Simulation summary

[r2SCAN-D4//ωB97X-D3(BJ)] the gas-phase dissociative electron attachment e⁻ + Mo(PF3) → Mo + PF3⁻ (remark: not checked against measurements; a ground state's spin is unsure): thermodynamic threshold (T = 0 K) = 0.35 eV
[r2SCAN-D4//ωB97X-D3(BJ)] reaction ZrClBr(g) + e⁻ → ZrCl⁺(g) + Br⁻(g) + e⁻ (remark: not checked against measurements): thermodynamic threshold (T = 0 K) = 7.99 eV
[PBE0-D3(BJ)//ωB97X-D3(BJ)] the gas-phase dissociative electron attachment e⁻ + GeHBr3 → GeBr3 + H⁻ (remark: not checked against measurements): thermodynamic threshold (T = 0 K) = 2.41 eV
[ωB97M-V//ωB97X-D3(BJ)] Cl⁻ production by DEA to gas-phase SiFClBr2 with SiFBr2 as the neutral fragment (remark: not checked against measurements): thermodynamic threshold (T = 0 K) = 1.16 eV
[B2GP-PLYP-D3(BJ)//ωB97X-D3(BJ)] gas-phase ion-pair formation e⁻ + RhCp(CO)(NCMe) → Rh(CO)(NCMe)⁺ + Cp⁻ + e⁻, NCMe: acetonitrile (remark: not checked against measurements; a ground state's spin is unsure): thermodynamic threshold (T = 0 K) = 8.28 eV
[B2GP-PLYP-D3(BJ)//ωB97X-D3(BJ)] reaction AlI3(g) + e⁻ → AlI2⁺(g) + I⁻(g) + e⁻ (remark: not checked against measurements): thermodynamic threshold (T = 0 K) = 7.52 eV
[PBE0-D3(BJ)//ωB97X-D3(BJ)] dissociative electron capture by gaseous ZrOBr2 to give ZrBr2⁻ and atomic oxygen (remark: not checked against measurements; a ground state's spin is unsure): thermodynamic threshold (T = 0 K) = 6.05 eV
[CCSD(T)//ωB97X-D3(BJ)] electron-impact cracking of RhI2 gas to RhI⁺ + I + 2e⁻ (remark: not checked against measurements; includes a large, rough spin-orbit shift; a ground state's spin is unsure): thermodynamic threshold (T = 0 K) = 10.24 eV
[PBE0-D3(BJ)//ωB97X-D3(BJ)] dissociative electron ionisation of an isolated MoO(OH) molecule giving neutral Mo(OH), O⁺ and 2 outgoing electrons (remark: not checked against measurements): thermodynamic threshold (T = 0 K) = 20.22 eV
[PBE0-D3(BJ)//ωB97X-D3(BJ)] the gas-phase ion-pair formation e⁻ + SiHMeCl2 → SiMeCl2⁺ + H⁻ + e⁻ (remark: not checked against measurements): thermodynamic threshold (T = 0 K) = 10.45 eV
[PBE0-D3(BJ)//ωB97X-D3(BJ)] gas-phase dissociative ionization e⁻ + WCp(CO)2(NO) → WCp(CO)2 + NO⁺ + 2 e⁻ (remark: not checked against measurements; a ground state's spin is unsure): thermodynamic threshold (T = 0 K) = 13.71 eV
[r2SCAN-D4//ωB97X-D3(BJ)] the gas-phase dissociative ionization e⁻ + CrI2 → CrI⁺ + I + 2 e⁻ (remark: not checked against measurements; includes a large, rough spin-orbit shift): thermodynamic threshold (T = 0 K) = 10.43 eV
[CCSD(T)//ωB97X-D3(BJ)] dissociative electron ionisation of an isolated SiH2FI molecule giving neutral SiH2F, I⁺ and 2 outgoing electrons (remark: not checked against measurements): thermodynamic threshold (T = 0 K) = 13.50 eV
[r2SCAN-D4//ωB97X-D3(BJ)] dissociative electron capture by gaseous SiF2ClI to give SiF2Cl⁻ and atomic iodine (remark: not checked against measurements): thermodynamic threshold (T = 0 K) = 0.80 eV
[r2SCAN-D4//ωB97X-D3(BJ)] the gas-phase dissociative ionization e⁻ + Hf(NMe2)2(OH)2 → Hf(NMe2)2(OH)⁺ + OH + 2 e⁻ (remark: not checked against measurements): thermodynamic threshold (T = 0 K) = 11.14 eV
[CCSD(T)//ωB97X-D3(BJ)] the gas-phase dissociative ionization e⁻ + TaH2F2 → TaHF2 + H⁺ + 2 e⁻ (remark: not checked against measurements; a ground state's spin is unsure): thermodynamic threshold (T = 0 K) = 16.64 eV